Calculated properties

At the r2SCAN+rVV10 level, Ge3Bi10Se2Te21 in Cm, no. 8 (pair arrangement: intermediate) shows a shortest Se···Se pair distance d_min of 5.999 Å. According to DFT (r2SCAN), Ir4SeO7 in P1, no. 1 (pair arrangement: intermediate) has a shortest Se···Se pair distance d_min of 2.956 Å.